Computed values

compound, space group, theory, remark, "E_mix (ref. Cr2Fe and Mo2Fe, both Fmmm) [meV/atom]"
Cr-Mo-Fe compound CrMoFe, "Cmmm, orthorhombic", SCAN+rVV10, doubtful: it includes the strain energy of another functional's geometry, -82.86